| crystal | symmetry | functional | magnetization M [μB/atom] |
|---|---|---|---|
| Sr2PtAgSn2 | Pmc21 | r²SCAN+rVV10 | 0.00 |